{"compound": "the reaction CH2CN* + O* → CHCN* + OH* on Mo(110)", "method": "r²SCAN+rVV10//rev-vdW-DF2", "remark": "the same calculation in rev-vdW-DF2 missed its lab check", "Ea relative to separately adsorbed reactants [eV]": 1.71}
{"compound": "conversion of adsorbed CHCHC(CC)CHCHCC and adsorbed oxygen into adsorbed CCHC(CC)CHCHCC and adsorbed OH on Ru(0001)", "method": "r²SCAN+rVV10//rev-vdW-DF2", "remark": "the same calculation in rev-vdW-DF2 missed its lab check", "Ea relative to separately adsorbed reactants [eV]": 1.48}
{"compound": "reaction SiF* + H* → HF* + Si* on Si/Ti-terminated C54-TiSi2(131) (axes a < b < c)", "method": "optB88-vdW//rev-vdW-DF2", "remark": "the same calculation in rev-vdW-DF2 missed its lab check; only an estimate, as no saddle converged", "Ea relative to separately adsorbed reactants [eV]": 0.64}
{"compound": "conversion of adsorbed CCCHCHCHCHCHO and adsorbed oxygen into adsorbed CCCHCHCHCHCO and adsorbed OH on Cu(111)", "method": "r²SCAN+rVV10//rev-vdW-DF2", "remark": "the same calculation in rev-vdW-DF2 missed its lab check", "Ea relative to separately adsorbed reactants [eV]": 1.41}
{"compound": "RhCl(CO)₂* + B* → Rh(CO)₂* + BCl* on Rh(111) (23.8 B/nm² precoverage)", "system": "A = 1.01 nm²", "method": "optB88-vdW//rev-vdW-DF2", "remark": "the same calculation in rev-vdW-DF2 missed its lab check on clean surfaces' barriers; the surface itself rearranges; an adsorbed state may be short-lived; it may split as it lands; the layer has a lower arrangement that the search missed; the barrier may be too high, as the path starts above the reactants' lowest state; the layer rearranges into a lower form than its reference", "Ea relative to separately adsorbed reactants [eV]": 1.84}
{"compound": "the reaction CH3C(O)CC(CH3)O* + O* → CH3C(O)CC(CH2)O* + OH* on Ir(211)", "method": "r²SCAN+rVV10//rev-vdW-DF2", "remark": "the same calculation in rev-vdW-DF2 missed its lab check", "Ea relative to separately adsorbed reactants [eV]": 1.50}
{"compound": "Si₃H₈* + Cl* -> SiH₃SiH₂SiH₂* + HCl* on Co/Si-terminated CoSi (100)", "method": "rev-vdW-DF2", "remark": "this method missed its lab check; an adsorbate has partly split", "Ea relative to separately adsorbed reactants [eV]": 1.16}
{"compound": "AlH₃* + CuCl* → AlH₃Cl* + Cu* on θ-CuAl₂(001) (Al termination)", "method": "RPBE//rev-vdW-DF2", "remark": "the saddle is only one stage's, and another may be higher; DFT didn't follow the whole path", "Ea relative to separately adsorbed reactants [eV]": 0.50}
{"compound": "IrCl(CO)₃* + AlI₃* -> Ir(CO)₃* + AlClI₃* on Al/Ir-terminated IrAl (110)", "method": "optB88-vdW//rev-vdW-DF2", "remark": "the same calculation in rev-vdW-DF2 missed its lab check; the barrier may be far too high, as the path may not begin at the reactant's lowest pose; only an estimate, as no saddle converged", "Ea relative to separately adsorbed reactants [eV]": 0.68}
{"compound": "the reaction Ti(CH3)Cl3* + AlCl3* → Ti(CH3)Cl2* + AlCl4* on Al-terminated γ-TiAl(110)", "method": "RPBE//rev-vdW-DF2", "remark": "further bonds break past the saddle", "Ea relative to separately adsorbed reactants [eV]": 0.90}
{"compound": "reaction SiN(CH3)2* + H* → HN(CH3)2* + Si* on Mo/Si-terminated tetragonal MoSi2(110)", "method": "RPBE//rev-vdW-DF2", "Ea relative to separately adsorbed reactants [eV]": 1.30}
{"compound": "acac(ads) + CH₃OH(ads) → Hacac(ads) + CH₃O(ads) on Co(0001)", "system": "Hacac: acetylacetone (enol), acac: acetylacetonate", "method": "r²SCAN+rVV10//rev-vdW-DF2", "remark": "the same calculation in rev-vdW-DF2 missed its lab check", "Ea relative to separately adsorbed reactants [eV]": 0.48}